Compound & Space group & System & Method & Result \\
\hline
O8RuTa3 & #148 & - & SevenNet-0 (machine-learned potential) & bulk modulus B 227 GPa \\
In3GaS4 & Cmmm & - & WC & electronic DOS in a window of about ±0.2 eV centered on the Fermi energy 0.344 states/eV per atom \\
AsW & #186 & - & PET-OMat-S (machine-learned potential) & mean atomic volume 18 A^3/atom \\
Mo2ZrN3 & P-3m1 & +1% biaxial strain in the (0001) plane & PBE & lattice constant a 3.028 angstrom; cell parameter along the c axis 16.46 angstrom; ρ 8.261 g/cc; average nearest-neighbour interatomic distance 2.186 angstrom; minimum first-shell distance around N 2.138 angstrom; d_max from N to its first coordination shell 2.338 angstrom \\